DFT results

Mg(0001) deposited on trigonal La2O3(0001) by r2SCAN+rVV10 -> minimum atom–atom distance between film and substrate 2.05 angstrom, dipole potential step across the interface 1.40 eV
P6/mmm LaCu2(10-11) on Cmcm SnSe(010) by r2SCAN+rVV10 -> minimum atom–atom distance between film and substrate 2.45 angstrom, dipole potential step across the interface -0.586 eV
P21/m MoTe2(001) on P63/mmc GaS(0001) by r2SCAN+rVV10 -> minimum atom–atom distance between film and substrate 3.79 angstrom, dipole potential step across the interface 0.0390 eV
Al(110) deposited on Bi2O2S(021) by r2SCAN+rVV10 -> minimum atom–atom distance between film and substrate 1.70 angstrom, dipole potential step across the interface 0.612 eV
Re(0001) deposited on Er2O2Se(0001) by r2SCAN+rVV10 -> minimum atom–atom distance between film and substrate 2.25 angstrom, dipole potential step across the interface 1.40 eV
Hf(0001) deposited on Ba4Sb2O(001) by r2SCAN+rVV10 -> minimum atom–atom distance between film and substrate 2.97 angstrom, dipole potential step across the interface 2.25 eV
Fm-3m Al(100) on Pm-3m BaSnO3(100) by r2SCAN+rVV10 -> minimum atom–atom distance between film and substrate 1.89 angstrom, dipole potential step across the interface 1.66 eV
TbAs(100) deposited on InGaO3(11-20) by r2SCAN+rVV10 -> minimum atom–atom distance between film and substrate 2.26 angstrom, dipole potential step across the interface 0.0132 eV
Fm-3m TmN(100) on I-4 Cu2ZnSnS4(001) by r2SCAN+rVV10 -> minimum atom–atom distance between film and substrate 1.96 angstrom
TiGe2(010) deposited on SrAu2O4(110) by r2SCAN+rVV10 -> minimum atom–atom distance between film and substrate 1.79 angstrom, dipole potential step across the interface -0.526 eV
tetragonal MoO2(001) deposited on ScTaO4(010) by r2SCAN+rVV10 -> minimum atom–atom distance between film and substrate 2.10 angstrom, dipole potential step across the interface 0.174 eV
IrSi(101) deposited on MgO(100) by r2SCAN+rVV10 -> minimum atom–atom distance between film and substrate 1.75 angstrom, dipole potential step across the interface 2.09 eV
LiC(011) deposited on Ge(100), coincidence cell 2 by r2SCAN+rVV10 -> minimum atom–atom distance between film and substrate 1.95 angstrom, dipole potential step across the interface -1.98 eV
Si(110) deposited on BiAlO3(11-20) by r2SCAN+rVV10 -> minimum atom–atom distance between film and substrate 1.67 angstrom, dipole potential step across the interface 0.446 eV
Fm-3m Al(100) on R-3m Sr3V2O8(0001), fit 2 by r2SCAN+rVV10 -> minimum atom–atom distance between film and substrate 1.81 angstrom, dipole potential step across the interface 2.86 eV
Pm-3m LaZn(100) on I-4 ZnIn2Te4(100) by r2SCAN+rVV10 -> minimum atom–atom distance between film and substrate 2.70 angstrom, dipole potential step across the interface -1.89 eV
HfMo2(110) deposited on NaInSe2(01-12) by r2SCAN+rVV10 -> minimum atom–atom distance between film and substrate 2.58 angstrom, dipole potential step across the interface -0.523 eV
P31c Si3N4(10-10) on Fd-3m C(110) by r2SCAN+rVV10 -> minimum atom–atom distance between film and substrate 1.43 angstrom
Au(111) deposited on Sm2O2S(0001) by r2SCAN+rVV10 -> minimum atom–atom distance between film and substrate 2.44 angstrom, dipole potential step across the interface 1.11 eV
CoAl(110) deposited on SmSF(001) by r2SCAN+rVV10 -> minimum atom–atom distance between film and substrate 2.20 angstrom, dipole potential step across the interface -0.0975 eV
Fe(110) deposited on CsS(011) by r2SCAN+rVV10 -> minimum atom–atom distance between film and substrate 2.22 angstrom, dipole potential step across the interface 1.76 eV
Fe(110) deposited on RuSi(110) by r2SCAN+rVV10 -> minimum atom–atom distance between film and substrate 2.18 angstrom, dipole potential step across the interface -0.0178 eV
LaPd3(100) deposited on ZnCr2O4(100) by r2SCAN+rVV10 -> minimum atom–atom distance between film and substrate 2.39 angstrom, dipole potential step across the interface -2.50 eV
V(110) deposited on Al4CO4(010), coincidence cell 2 by r2SCAN+rVV10 -> minimum atom–atom distance between film and substrate 1.97 angstrom, dipole potential step across the interface 0.0597 eV
Ta(110) deposited on MgF2(110) by r2SCAN+rVV10 -> minimum atom–atom distance between film and substrate 2.22 angstrom, dipole potential step across the interface 0.608 eV
YZn(110) deposited on CaGeN2(110), coincidence cell 3 by r2SCAN+rVV10 -> minimum atom–atom distance between film and substrate 2.01 angstrom, dipole potential step across the interface 0.481 eV
Cmcm LaRh(010) on F-43m HoAuSn(110) by r2SCAN+rVV10 -> minimum atom–atom distance between film and substrate 2.83 angstrom, dipole potential step across the interface -1.24 eV
Fe(110) deposited on Te(10-10) by r2SCAN+rVV10 -> minimum atom–atom distance between film and substrate 2.49 angstrom, dipole potential step across the interface 0.314 eV
TiN(100) deposited on BiOCl(001) by r2SCAN+rVV10 -> minimum atom–atom distance between film and substrate 2.83 angstrom, dipole potential step across the interface -1.51 eV
Ca(100) deposited on LaCuOS(001), coincidence cell 2 by r2SCAN+rVV10 -> minimum atom–atom distance between film and substrate 2.86 angstrom, dipole potential step across the interface -0.780 eV
SrNbO3(010) deposited on SrWO4(001) by r2SCAN+rVV10 -> minimum atom–atom distance between film and substrate 1.91 angstrom, dipole potential step across the interface 0.772 eV
Al(111) deposited on LaPt2(111) by r2SCAN+rVV10 -> minimum atom–atom distance between film and substrate 2.49 angstrom